Computed values

When CePdIn4(110) surface (Cmcm) (thickness t = 4.4 Å) is calculated with PBEsol+D3(BJ), the WF is 3.83 eV.